Simulation summary

According to PET-OMat-S (machine-learned potential), a (110)-oriented KBaHgSb surface in F-43m (thickness t = 8.7 Å) has a surface energy of 0.30 J/m².
According to N12, the (001) surface of Pt6Ni2Al in C2/m (7.7 Å film) (remark: doubtful: it includes the strain energy of another functional's geometry) has a surface energy of 2.26 J/m².
At the WC level, the (110) surface of SnPtS2Te2 in Imm2 (10.8 Å film) (remark: doubtful: it includes the strain energy of another functional's geometry) shows a surface energy of 0.48 J/m².
According to hybrid DFT (HSE06), the (100) surface of SrMgPd in Pnma (11.3 Å film) (remark: doubtful: it includes the strain energy of another functional's geometry) has a surface energy of 0.82 J/m².
At the SevenNet-0 (machine-learned potential) level, a (010)-oriented HfZrN2 surface in C2/m (thickness t = 7.9 Å) shows a surface energy of 2.04 J/m².
At the rev-vdW-DF2 level, a (110)-oriented HfTi4C5 surface in C2/m (thickness t = 8.8 Å) (remark: doubtful: it includes the strain energy of another functional's geometry) shows a surface energy of 3.86 J/m².
According to MS0, a (101)-oriented AgF2 surface in I4/mcm (thickness t = 6.1 Å) (remark: doubtful: it includes the strain energy of another functional's geometry) has a surface energy of 0.27 J/m².
According to PET-MAD-S 1.6 (machine-learned potential), a (101)-oriented Rh5Zn4Si surface in P4/mmm (thickness t = 8.7 Å) has a surface energy of 2.17 J/m².
At the DFT (r2SCAN) level, the (100) surface of Cs2MgBr4 in I4/mmm (13.4 Å film) shows a surface energy of 0.18 J/m².
At the DFT (r2SCAN) level, a (0001)-oriented Pd3Ag surface in P6_3/mmc (thickness t = 6.9 Å) shows a surface energy of 1.32 J/m².
At the DFT (PBEsol) level, the (010) surface of CaZrO3 in Cmcm (5.2 Å film) shows a surface energy of 1.68 J/m².
At the MACE-MPA-0 (machine-learned potential) level, a (110)-oriented V2NiCu surface in P4/mmm (thickness t = 3.5 Å) shows a surface energy of 2.06 J/m².
At the hybrid DFT (HSE06) level, a (100)-oriented In2SeS surface in P2/m (thickness t = 18.5 Å) (remark: doubtful: it includes the strain energy of another functional's geometry) shows a surface energy of 0.75 J/m².
At the HISS level, a (100)-oriented V4Al3 surface in I4/mmm (thickness t = 7.8 Å) (remark: doubtful: it includes the strain energy of another functional's geometry) shows a surface energy of 2.53 J/m².
At the EAM (force field) level, a (110)-oriented FePt2Au surface in P4/mmm (thickness t = 3.9 Å) shows a surface energy of 2.06 J/m².
According to r2SCAN+D3(BJ)-ATM, a (010)-oriented Ga5P3As2 surface in Cm (thickness t = 5.9 Å) (remark: doubtful: it includes the strain energy of another functional's geometry) has a surface energy of 0.99 J/m².